Calculated properties

When a random substitutional alloy of La3Ir0.375Ta0.625O7 (Cmcm, orthorhombic) is calculated with DFT-r2SCAN, the volume is 15 Å3/atom.
We ran PBE0 on a Zr–Al defect pair (Zr_Si–Al_Si) in low quartz (silica) (remark: the host may rearrange around Al_Si–Zr_Si(+1)) and found that its binding energy for Al_Si (q = +1) + Zr_Si (q = 0) ⇌ (Al_Si–Zr_Si) (q = +1) (isolated defects minus complex) is 0.17 eV.
When a Cd-on-Zn antisite (Cd_Zn) in orthorhombic ordered Cd0.25Zn0.75Se (Amm2, orthorhombic) (Wyckoff 2a (0, 0, 0.5), at the chemical potential limit that most favors the defect) is calculated with r²SCAN+rVV10 with HSE06 band edges, the formation energy at the VBM for charge state 0 is -0.05 eV.
When a F atom occupying an O lattice site (F_O) in tetragonal ordered Sr0.8Ca0.2O (I4/m, tetragonal) (2b (0, 0, 0.5)) is calculated with DFT-HSE06 (remark: further charges may be stable), the (+1/0) level relative to the valence band maximum is 4.87 eV and the (+1/0) level's depth below the conduction band minimum is 0.02 eV.
We ran r²SCAN with HSE06 band edges on a Ta-on-Li antisite (Ta_Li) in orthorhombic lithium tantalate (LiTaO3) (Pnma, orthorhombic) (under the most favorable growth conditions for the defect) (remark: further charges may be stable) and found that its formation energy at the VBM for charge state +4 is -12.16 eV, its formation energy at the VBM for charge state +3 is -9.03 eV and its formation energy at the VBM for charge state +2 is -5.39 eV.
When Mn on Cu's site in KCuS (Pnma) (in the growth that favours it most) is calculated with r²SCAN+rVV10 with HSE06 band edges, the formation energy at the VBM for charge state 0 is 1.86 eV.
When O vacancy in BaGa4O7 (Pmn21) (site 4b at 0.13 0.72 0.86) is calculated with DFT-HSE06 (remark: further charges may be stable), the (+2/0) level relative to the valence band maximum is 2.79 eV and the (+2/0) level's depth below the conduction band minimum is 1.79 eV.
When a N atom occupying a S lattice site (N_S) in orthorhombic tin monosulfide (Pnma, orthorhombic) is calculated with DFT-HSE06, the (0/-1) level relative to the valence band maximum is 0.00 eV and the (0/-1) level's depth below the conduction band minimum is 1.18 eV.
We ran DFT-HSE06 on a Be atom occupying a C lattice site (Be_C) in 4H-silicon carbide (Wyck. 2a, frac. coords. 0 0 0.19) (remark: further charges may be stable) and found that its (0/-1) level relative to the valence band maximum is 1.70 eV, its (0/-1) level's depth below the conduction band minimum is 1.44 eV, its (-1/-2) level relative to the valence band maximum is 2.25 eV and its (-1/-2) level's depth below the conduction band minimum is 0.89 eV. As measured, SiC (6H, P63mc) has a defect level above the valence band of 320 meV (for Be, acceptor) and a defect level above the valence band of 0.6 eV (for Be, acceptor, second of two levels, p-type, Hall effect). As measured, SiC (phase not stated) has a defect level above the valence band of 0.42 eV (8e+16 carriers per cm³, for Be, 100 to 400 K, acceptor, electrical measurements) and a defect level above the valence band of 0.42 eV (for Be, Hall mobility, acceptor, one of two levels of double acceptor, simplified analysis, Hall measurements).
We ran r²SCAN+U on a random substitutional alloy of Ca(VxSc1−x)2O4 (x = 0.875) (P2_1/c, monoclinic) and found that its mean nearest-neighbour V–O distance is 2.04 Å and its mean nearest-neighbour Sc–O distance is 2.10 Å.
When the (111) orthorhombic La5Si3N9 surface (Cmce, orthorhombic) (terminated by N over N (out of SiN), Si, a half layer of N, Si (out of SiN), LaN, N, N and La) is calculated with DFT-r2SCAN, the surface formation energy is 1.5 J m-2.
We ran DFT-HSE06 on a Zn–Sn defect pair (Zn_Ga–Sn_In) in CuAu-type In0.5Ga0.5As (long-range-ordered alloy) (remark: shallow levels aren't counted) and found that its charge state stable across the entire band gap is 0 e.
We ran DFT-r2SCAN on the (010) orthorhombic IrSn4 surface (Ccce, orthorhombic) (terminated by 2 Sn over Ir) and found that its displacement of surface tin atoms away from the middle of the slab is 0.05 Å.
When MgIn2Se4 (R-3m) is calculated with r²SCAN+rVV10, the exfoliation energy (E_exf) is 15.7 meV Å⁻², the exfoliation energy E_exf is 32 meV/atom, the single-layer ionization energy (IE) is 5.57 eV and the monolayer electron affinity is 4.33 eV.
When an isolated Zn solute atom in cubic Sc2Co21B6 (Fm-3m, cubic) is calculated with DFT-r2SCAN (remark: it replaces Co), the enthalpy of dissolution per solute atom at saturation is -0.06 eV and the relaxation volume ΔV_rel is 0.8 Å³ per solute atom.
We ran DFT-r2SCAN on the (10-11) hexagonal Ta3GaC2 surface (P6_3/mmc, hexagonal) (terminated by Ga (out of GaC) over Ta, Ta, C (out of GaC), Ta, C, GaC and Ta) and found that its vacuum work function is 3.9 eV.